HSE06 gives O on the N site next to Si on the B site (ON–SiB) in boron nitride [F-43m] (charge +1, spin 1/2, about Cs symmetry, nucleus: N with 3 B at 1.56 to 1.57 Å and 1 Si at 1.69 Å, 3.09 Å from the atom with the most spin, mean of 2 alike) (remark: this charge is never the stable one) an isotropic ¹⁴N hfcc of 6.30 MHz, an axial part b of the ¹⁴N hyperfine interaction (A∥ = a_iso + 2b) of 1.10 MHz, a ¹⁴N NQCC of -0.64 MHz, a quadrupolar asymmetry parameter ηQ of 0.14, a Voronoi spin population of the atom of 0.022 electrons and a s-projected spin magnetization within the atom's PAW sphere of 0.002 electrons.

r2SCAN+rVV10//rev-vdW-DF2 predicts that (CH3)2NNH2(a) → N(CH3)2(a) + NH2(a) on fluorine-precovered molybdenum (110) at 10.7 F nm⁻² (1.12 nm² of surface per periodic cell) (remark: the same calculation in rev-vdW-DF2 missed its lab check on clean surfaces' barriers; the layer has a lower arrangement that the search missed; the layer rearranges into a higher form than its reference, and a lower one may exist) has a change in transition-state energy from the clean surface, with both energies relative to the gas of 0.04 eV.

RPBE predicts that a single Au adatom on Cu(100) under 1.5% of biaxial compression (remark: the same calculation in r2SCAN+rVV10 missed its lab check on metal adatoms) has an Ead, free-atom reference (negative for exothermic adsorption) of -2.674 eV.

r2SCAN gives an In atom (bonded to 5 O; 3.80 Å from the defect) at an O vacancy (charge +2; the missing O was bonded to 1 In and 2 Ga; nearest metals Ga at 2.4 Å, In at 2.5 Å, Ga at 2.5 Å, In at 3.1 Å and Ga at 3.6 Å) in amorphous oxide of In and Ga in the atomic ratio 1:2 (remark: not checked against measurements; a learned potential made the glass; includes a lasting rearrangement of the glass; without the cell's charged background, about 0.2 eV higher per unit of positive charge; with the core hole its sign may differ) an initial-state In 1s core-level binding energy shift relative to the In average in the defect-free film of 0.12 eV and a ΔEB(In 1s, initial state) with respect to the same site in the defect-free cell of 0.19 eV.

r2SCAN+rVV10//rev-vdW-DF2 gives the reaction Hf(N(CH3)2)Cp(NH)* + H* → HfCp(NH)* + HN(CH3)2* on Hf/N-terminated HfN(100) (remark: the same calculation in rev-vdW-DF2 missed its lab check; a lower minimum lies just before the saddle) an activation energy Ea (reference: reactants adsorbed separately) of 2.15 eV.

r2SCAN on HSE06 geometries gives C on the O site next to C on the O site (CO–CO) in beta-gallium(III) oxide (charge +1, spin 1/2, on the O site with 3 Ga at a mean 1.91 Å and the O site with 3 Ga at a mean 1.91 Å, about Ci symmetry, nucleus: O with 4 Ga at 1.87 to 2.05 Å, 2.8 Å from the atom with the most spin, mean of 2 alike) (remark: in a test radical the isotropic part was over 25% off the all-electron value) a ¹⁷O isotropic hyperfine coupling constant of -2.15 MHz and a ¹⁷O anisotropic hfi parameter (A∥ − a)/2 of -5.59 MHz.

PBEsol ΔSCF on r2SCAN+rVV10 geometries gives a surface O atom (bonded to Si, and to V of the adsorbate; accepting an H bond from O; 0.6 Å below the adsorbate-free surface's top heavy atom; one of 2 alike) beside the adsorbed product of the step O-H* + O-VO(OiPr)2* → (O)2VO(OiPr)* + iPrOH (earlier: VO(OiPr)3 binds at O-H and loses OiPr as iPrOH) on a-SiO2 functionalized with OH at 4.1 groups/nm² (adsorbate coverage of 0.69 per nm²) (remark: its lab check passed, but had no case like this; one small patch, and a learned potential made the glass; the surface is metastable, as it has a lower form; the product may have lower forms) an EB(O 1s) (adsorbate-free surface E_vac = 0, calibrated to one experimental line) of 537.67 eV and an O 1s relative binding energy (substrate line set to zero) of -0.49 eV.

r2SCAN predicts that Cl on the Se site next to H at an interstitial site (Cl(Se)–H(i)) in zinc(II) selenide (charge 0, atom: Cl with 4 Zn at 2.37 to 2.94 Å, part of the defect) has a ground-state partial charge on chlorine from Bader analysis of -0.68 e.

RPBE//rev-vdW-DF2 predicts that Ir(C2H4)2Cp adsorbed on Ir(111) precovered with 5.6 NH per nm² (1.61 nm² of surface per periodic cell) (remark: the same calculation in rev-vdW-DF2 missed its lab check on clean surfaces; the search may have missed a lower arrangement of the layer; it binds differently on the clean surface) has a change in adsorption energy relative to the clean surface (positive = weaker binding) of -0.20 eV.

r2SCAN predicts that Ga on the Mg site next to Na on the Mg site (GaMg–NaMg) in magnesia (in the q = 0 charge state) has a ⟨q_Bader⟩ over 2 O atoms at 1.5 Å from the defect centre of -1.56 e, a ⟨q_Bader⟩ over 2 O atoms at 2.5 Å from the defect centre of -1.59 e, a ⟨q_Bader⟩ over 2 O atoms at 2.7 Å from the defect centre of -1.65 e, a ⟨q_Bader⟩ over 2 O atoms at 3.3 Å from the defect centre of -1.60 e, a ⟨q_Bader⟩ over 2 O atoms at 3.4 Å from the defect centre of -1.65 e and a ⟨q_Bader⟩ over 3 Mg atoms at 3.9 Å from the defect centre of 1.67 e.

HSE06 on r2SCAN geometries predicts that InAlP2 (space group P-4m2) in which Si replaces 6.25% of the In atoms (6.8×10²⁰ cm⁻³) (non-SOC calculation, ordered alloy host at its undoped r2SCAN lattice constants, periodic neutral impurity array) (remark: not checked against measurements; the sampled k-points may miss some valleys) has a Fermi energy above the conduction band edge for jellium doping of the pure host to the same electron density of 0.309 eV.

optB88-vdW on rev-vdW-DF2 geometries gives an ordered monolayer of the thiol C11H24OS (R-SH → RS* + H*, R = 11-hydroxyundecyl, H* on a surface anion) on pristine (10-10) face of AlN (2.59 molecules/nm², 2 per cell) (remark: this kind of calculation missed its lab check; such changes were mostly too negative) a vacuum level shift ΔE_vac on coating, excluding band bending of -0.97 eV.

RPBE//rev-vdW-DF2 gives the reaction Si2Cl6* → 2 SiCl3* on Ni-terminated δ-Ni2Si(100) (axes b < a < c) precovered with 13.4 Si per nm² (1.05 nm² of surface per periodic cell) (remark: the surface itself rearranges; a lower path, on which other bonds change too, may exist; only an estimate, as no saddle converged) a reverse reaction barrier with respect to separately adsorbed products of 2.90 eV.

PBEsol predicts that the solute In on the (111) surface of Co [Fm-3m] (unreconstructed, with the B step (close-packed, with a triangular microfacet), on the vicinal (332) surface with terraces 11.3 Å wide, one In per 7.3 Å of step, with In as an adatom on the terrace, in an fcc hollow) has a perpendicular distance d⊥ above the bulk-terminated terrace of 2.18 Å and a minimum In-Co distance of 2.64 Å.

PBE0-D4//rev-vdW-DF2 predicts that solid V(acac)3 (molecular crystal, space group P21/c) (remark: the same calculation in rev-vdW-DF2 missed its lab check on differences between like compounds; melting and decomposition are ignored; this method overstates metal-organics' vapor pressures, on average over tenfold; the crystal's vibrations may need more k-points) has a decimal logarithm of the saturated vapour pressure in Pa at 25 °C of -2.1, a decimal logarithm of the saturated vapour pressure in Pa at 100 °C of 2.1, a decimal logarithm of the saturated vapour pressure in Pa at 150 °C of 4.1, a decimal logarithm of the saturated vapour pressure in Pa at 200 °C of 5.7 and a subl. temp. (VP = 1 mmHg) of 373 K.

HSE06 on r2SCAN geometries gives an In atom (bonded to 6 O; 2.83 Å from the defect) at two interstitial H from a split H2 (charge 0; as one H on metal and a hydroxyl; the metals nearest to either H are In at 1.8 Å, Zn at 2.3 Å, In at 2.6 Å, In at 2.8 Å and In at 3.2 Å) in amorphous oxide of In and Zn in the atomic ratio 5:1 (remark: such values missed their lab check, which had only other elements; a learned potential made the glass; the sign means little, as η is near 1) a ¹¹⁵In quadrupolar coupling constant C_Q of 247 MHz.

r2SCAN gives Al migration by the interstitial mechanism in cubic Y2O3 [Ia-3] (path: the lowest for long-range travel, charge +1) (remark: a rival form or path lies close; not checked against measurements) a volume of migration, defined as +∂Em/∂p of 6.7 Å³, a strain derivative of the migration barrier for biaxial strain in the (001) plane (tensile positive), minimum over orientations of -102 meV/%, a rate of change of the diffusion barrier with equibiaxial tensile strain in the (001) plane, highest value over orientations of 16 meV/%, a minimum strain derivative of the migration barrier over orientations, uniaxial stress along [110] (tensile strain positive) of -124 meV/% and a highest change in migration barrier per unit tensile strain over all orientations, uniaxial stress along [110] of 42 meV/%.

r2SCAN-D4//ωB97X-D3(BJ) predicts that the encounter complex of the gas-phase protolysis Ta(N(CH3)2)5 + H2O2 → Ta(N(CH3)2)4(OOH) + HN(CH3)2 (S = 0) (remark: not checked against measurements) has a ΔH(298 K) relative to separated reactants of -45.4 kJ mol⁻¹.

PW6B95-D3(BJ)//ωB97X-D3(BJ) predicts that the reactant complex of the gas-phase oxidative addition Rh(CH2CHCH2)(CO) + N2H4 → Rh(CH2CHCH2)(NH2)2(CO) (singlet) (remark: not checked against measurements) has a ΔH(298 K) relative to separated reactants of -112.0 kJ mol⁻¹.

r2SCAN+rVV10 gives the etch step H(g) → H (on the site's own Ge), with the surface's Ge-Si and Ge-Cl parted, and Si-Cl formed (the first reaction of H• near the Ge-Si back bond of (*Si)GeCl3; once the site has reacted with 2 Cl2) on Si0.5Ge0.5(100)-(2×1), with one Cl on each dimer atom (Ge site with initial d(Ge–Cl) = 2.17, 2.17, 2.17 Å and d(Ge–Si) = 2.52 Å, 1.22 nm² supercell) (remark: includes the strain of a crowded layer; one random arrangement of the alloy; the path was followed in a higher electronic state) a new Ge–H bond length in the product of 1.52 Å.

LC-ωPBE-D3(BJ)/SMD//B3LYP-D4 predicts that HF2⁻ attack on a Sn(OH)3-OSn(OH)3 cluster representing SnO2 with Sn–O bond rupture in aqueous medium (6 additional explicit water molecules, 1 M etchant, pathway in which the metal first binds the incoming group) (remark: this method missed its lab check; no saddle was found, so a constrained structure stands in for it; includes the metal's uptake of water; the metal may hold too few waters; forms with a further bridge, which can be much lower, were left out) has a G(TS4) − G(separated reactants) for Sn-O cleavage at 25 °C of -102.6 kJ mol⁻¹.

HSE06 gives Sn on Ga's site with added H near the interface of amorphous Al2O3 on β-Ga2O3(-201) (depth 0.5 Å in β-Ga2O3 (from interface 1)) (remark: one site in one model; not checked against measurements) a passivation reaction energy (negative if exothermic) exchanging atoms with H2 molecules (Fermi level at mid-gap of β-Ga2O3) of -1.04 eV.

HSE06 predicts that Ga on the Ti site next to an O-site vacancy (GaTi–VO) in rutile titania (charge +2, spin 1/2, about C1 symmetry, nucleus: O with 3 Ti at 1.90 to 2.01 Å, 2.77 Å from the atom with the most spin, mean of 2 alike) has an atomic p spin population ρp (PAW sphere) of 0.019 electrons.

r2SCAN gives an O atom (bonded to 1 In and 2 Zn; 3.74 Å from the defect) at an O vacancy with one H 3.6 Å away (charge -1; as H on metal; the missing O was bonded to 1 In, 2 Ga and 1 Zn; the metals nearest to the vacant site are Ga at 1.3 Å, In at 1.7 Å, Zn at 2.7 Å, Ga at 3.1 Å and Zn at 3.3 Å) in amorphous In-Ga-Zn oxide (In:Ga:Zn = 2:1:3) (remark: not checked against measurements; a learned potential made the glass; metals trap two of the electrons, and in HSE06 such forms are almost never as stable as charge +1; without the cell's charged background, about 0.2 eV higher per unit of positive charge; with the core hole its sign may differ) an initial-state O 1s core-level binding energy shift relative to the O average in the defect-free film of -0.64 eV and a ΔEB(O 1s, initial state) with respect to the same site in the defect-free cell of 0.21 eV.

ωB97M-V//r2SCAN+rVV10 predicts that the reaction GaBr2* + F* + HBr(g) → GaBr3* + HF(g) at a top Ga atom (originally bonded to 6 F) on GaF3(01-12) at its sixfold site (2.01 nm² cell) (remark: not checked against measurements; a state may be metastable) has a ligand-uptake reaction energy of 0.71 eV.

r2SCAN+rVV10 predicts that a neutral P atom on N's site in AlN(000-1) with adsorbed H (0.75 ML H coverage, 1.00 nm² surface cell) (remark: includes a rearrangement of the surface) has a mean length of the P atom's bonds to the host (in the top atomic layer (a covered site)) of 2.29 Å, a mean P–host bond length in the top atomic layer (a threefold site) of 2.29 Å, a ⟨d(P–host)⟩ for P in atomic layer 3 of 2.22 Å and an average bond length between P and its host neighbors in the fifth atomic layer of 2.22 Å.

HSE06 gives tetragonal (P42/nmc) ZrO2 with Sr on 6.25% of the cation sites and Ta on 12.5% of the cation sites (stress-free, one quasi-random Zr26Ta4Sr2O64 cell) (remark: not checked against measurements; the tetragonal cell is distorted, and is tetragonal only on average) a shortest pseudocubic lattice parameter of 5.098 Å, a pseudocubic lattice parameter bpc, with apc ≤ bpc ≤ cpc of 5.123 Å and a longest edge of the pseudocubic cell of 5.339 Å.

HSE06 ΔSCF on r2SCAN geometries gives Ge on the Zr site next to Sc on the Zr site (GeZr–ScZr) in monoclinic zirconium dioxide [P2_1/c] (charge -1, atom: Ge with 6 O at 1.86 to 2.23 Å, part of the defect) (remark: such values missed their lab check) a Ge 2p XPS chemical shift vs. Ge on the Zr site (q = 0) of -0.16 eV.

PBEsol on r2SCAN geometries gives an extra Mn atom in organosilicate glass (SiCOH) with one methyl group to each Si (EF − E_VBM = Eg/2) (remark: not checked against measurements; the glass is a bond-switching model; a higher charge may be more stable; no lower charge was tried) a stable charge state q of 0.00 e.

RPBE on r2SCAN+rVV10 geometries gives a shorted capacitor of tetragonal (P4mm) PbTiO3 (001) between SrO-ended SrRuO3(001) electrodes (17 cation planes thick, ending in TiO2, cubic perovskite SrRuO3 strained to fit the film, abrupt single-domain model, with Nb in place of all the outermost cations at its top interface, polarized away from the top interface, reached by spontaneous reversal from the opposite polarity) (remark: not checked against measurements; sensitive to the k-mesh; carriers spilled into the film in r2SCAN+rVV10, so barriers and fields reflect a pinned band edge, not the interface; electrons in the film probably pin an interface's barrier; sensitive to spin in the reference capacitor; a band edge is near the Fermi level in r2SCAN+rVV10, so carriers may spill into the film in the reference capacitor) a shift of the top interface's electron barrier from the stoichiometric interface's (with the stoichiometric capacitor polarized the opposite way) of 0.39 eV.

HISS predicts that V_O in amorphous In-Ga-Zn-O (In:Ga:Zn = 3:1:2 at. ratio) (number of atoms: 168, sample index: 2, Fermi level: CBM, reference: ½O2) (remark: a learned potential made the glass; not checked against measurements) has a min. E_f over sites (charge state +2) of 2.54 eV.

r2SCAN gives Si substituting for Mo at the (112)[1-10] symmetric tilt grain boundary in C11b MoSi2 (one antisite atom per 0.82 nm²) (remark: not checked against measurements; the antisite atom relaxes over 1 Å off that site) a min E_seg vs. substitutional solute in bulk MoSi2 (E_seg < 0: segregation favored) of -2.39 eV.